We ran r²SCAN+rVV10 on ScCl in R-3m and found that its volume is 22.9 Å³ per atom.